{"formula": "argutite (germanium dioxide)", "xc": "r2SCAN meta-GGA", "binding energy of a hydrogen-like donor [meV]": 26.7, "orbital radius of a hydrogen-like donor [Å]": 21.0, "static permittivity that screens a point charge": 12.8}